Calculated properties

Task: estimate the DFT-PBEsol result for W guest atoms at the symmetric (20-21)[1-210] tilt boundary of hcp Ru (1.39 solute atoms per nm²) (remark: the same calculation in r2SCAN missed its lab check).
Answer: solute segregation energy from its most stable site in bulk Ru to the most favourable segregation site (negative for exothermic segregation) -0.24 eV